Simulation summary

gaseous RhI4, name: rhodium tetraiodide | PBE0-D3(BJ)//ωB97X-D3(BJ) (remark: not checked against measurements) | first vertical ionization energy: 8.53 eV